Calculated properties

| Formula | Case | Method | Remark | Result |
|---|---|---|---|---|
| amorphous InGaZnO4 of low density (4.75 g/cm³) | O atom (bonded to 2 In and 1 Zn; 3.17 Å from the defect) at interstitial H (charge -1; as H on metal; nearest metals In at 1.7 Å, Zn at 3.2 Å, Ga at 3.4 Å, Ga at 3.7 Å and Zn at 3.8 Å) | HSE06 on r2SCAN geometries | such values missed their lab check; a learned potential made the glass; usually not the lowest form at this charge | oxygen-17 quadrupolar coupling C_Q 5.45 MHz |
| gaseous MoCl3Br2 | name: dibromotrichloromolybdenum | ωB97M-V//ωB97X-D3(BJ) | not checked against measurements; unsure, as CCSD(T) disagrees | IP_vert 9.38 eV |
| gaseous Co(MeCp)(chd) | chd: 1,3-cyclohexadiene | PBE0-D3(BJ) | - | total dipole moment 0.63 D; ε_HOMO -5.61 eV; computed HOMO/LUMO gap, ΔEH-L 5.34 eV; ZPVE 625.0 kJ mol⁻¹; standard molar entropy at 298 K 444 J/(mol K); harmonic frequency of the mode with the highest IR intensity 3023 cm⁻¹ |
| oxidation of the Si–Ge bond in the SiGe cluster model Si(GeH3)(OH)2-GeH3 by ClO⁻ in water | 3 additional explicit water molecules, 1 M etchant, stepwise oxidation | ωB97M-V/SMD//B3LYP-D4 | this method missed its lab check; ωB97M-V's barriers for Ge and SiGe are far above those from measured etch rates | Gibbs free energy barrier at 25 °C (largest rise from the reactants or any preceding minimum) 40.0 kJ mol⁻¹; common logarithm of the transition-state theory (TST) rate per bond per second in 1 molar etchant at 25 °C 5.8; log k2 (Eyring, per bond, k2 in M⁻¹ s⁻¹, 25 °C, infinite dilution) 5.8 |
| beta-Si3N4 | Ta_{Si} defect, net charge +1 e | r²SCAN | - | Bader atomic charge at a single N site (distance to defect centre: 3.4 Å) -2.31 e |
| F at the Σ11 (113)[1-10] symmetric tilt grain boundary in fcc Cu | substituting for Cu 1.5 Å from the boundary plane, one solute atom per 0.85 nm² | r²SCAN | this method missed its lab check | segregation energy relative to a substitutional site in bulk Cu (negative = favorable segregation) -0.15 eV |
| gaseous GaMe3(PH3) | name: trimethyl(phosphine)gallium | binary-encounter-Bethe (BEB) theory on Hartree-Fock orbitals with an ωB97M-V threshold | not checked against measurements | maximum total electron-impact ionization cross section 17.3 Å²; electron kinetic energy at the ionisation cross-section peak (E_peak) 70 eV |
| nitrogen incorporated interstitially at a Σ = 5 symmetric tilt boundary ((310) boundary plane, [001] rotation axis) in RuAl with the CsCl structure | number of solute atoms per unit GB area = 1.18 nm⁻² | PBEsol + Landauer transport | the same calculation in r2SCAN missed its lab check on pure metals' clean boundaries | change in specific resistance relative to the clean grain boundary 0.19 fΩ m²; resistance–area product (RA) 2.42 fΩ m²; mean reflection coefficient for electrons 76.0 %; Landauer G/A 0.3141 ×10¹⁵ S/m² |
| the reaction Mo(PF3)6(g) + 9 H2(g) + 6 NH3(g) → Mo(s) + 3 N2(g) + 6 PH3(g) + 18 HF(g) | - | ωB97M(2) with measured sublimation enthalpies | the same calculation in ωB97M-V missed its lab check | ΔHr at 298 K 14.55 eV |
| bare W(110) | surface W atom (bonded to 10 W, and to Ge of the adsorbate; 0.1 Å above the adsorbate-free surface's top heavy atom) beside reacted GeH4 (split into GeH (on W) and 3 × H (on W)), coverage 0.88 per nm² | PBEsol ΔSCF on r2SCAN+rVV10 geometries | its lab check passed, but had no case like this; other products may be lower | W 4f7/2 core-electron binding energy (CEBE) from EF on a scale anchored to one measured line 31.24 eV; binding energy offset of the tungsten 4f7/2 photoemission peak from the substrate's own peak -0.16 eV |
| polar orthorhombic (Pca21) HfO2 with Ba on 3.12% of the cation sites and compensating vacancies on 1.56% of the O sites | (111) film with εxx = εyy = -2% in the film plane, one quasirandom Hf31BaO63 supercell, monodomain, index 1 for the long axis, index 3 for the polarization direction relative to fluorite | LDA | not checked against measurements | elastic constant C44 96 GPa; elastic constant C55 103 GPa; elastic constant C66 137 GPa |
| gas-phase reaction SiF3(NHMe) → SiHF3 + HN=CH2 | - | transition-state theory on r2SCAN-D4//PBE0-D3(BJ) | not checked against measurements | log10[k∞(200 °C)/s⁻¹] -23.7; log10[k∞(300 °C)/s⁻¹] -17.3; log10[k∞(400 °C)/s⁻¹] -12.9 |
| initially unpassivated, dimerized germanium (100) in the buckled p(2×2) structure, after adsorbing 1.6 hydrogen atoms per nm² | A = 1.28 nm² per surface cell | r2SCAN+rVV10 | this method missed its lab check on level shifts | VBM position of the slab on the absolute vacuum scale -4.97 eV; E_LUMO − E_vac of the slab -4.49 eV |
| clean GaAs(001)-c(4×4)α | reaction Al(CH3)3(g) → Al(CH3)2* + CH3* (dissociative adsorption; Al(CH3)2 goes to the As atom and CH3 to the Ga atom) at the two atoms of one dimer (bare Ga and bare As), the dimer is the middle one of its block, 1.28 nm² cell | r2SCAN+rVV10 | not checked against measurements | adsorption energy prior to reaction, negative for binding -0.97 eV; ΔE_rxn from the separated reactants to the product -1.26 eV |
| normal-density amorphous SiO2 generated by bond switching | one He atom, transition state with closest guest–host pair He···O at 2.32 Å, in one cell's bottleneck, bounded by a ring of 9 Si plus 9 O and centred 2.1 Å from the nearest atom of the glass without the guest | r2SCAN+rVV10 | the glass is a bond-switching model | largest harmonic wavenumber of the guest species with the host immobilized 470 cm⁻¹; harmonic wavenumber ν̃ of the 2nd highest guest mode in a rigid glass matrix 170 cm⁻¹ |
| freestanding (011)-oriented HfO2 thin film 8 cation layers thick, cut from the ferroelectric orthorhombic Pca2_1 phase | polar axis c, in-plane lattice relaxed, with areas as cut, with 1 × (OH⁻ added on the positive face and H⁺ added on the negative face) per 37 Å² cell | r2SCAN+rVV10 | not checked against measurements | cation-plane spacing d(7–8), numbered inwards from the face at the positive end of the polarisation 1.620 Å |